Simulation summary

| compound | space group | system | method | surface formation energy [J/m2] |
|---|---|---|---|---|
| ordered Mg₀.₅Zn₀.₅O(1 1 0) surface | Pmc2₁, no. 26 | MgZnO₂-terminated, with MgZnO₂ beneath | r2SCAN | 1.3 |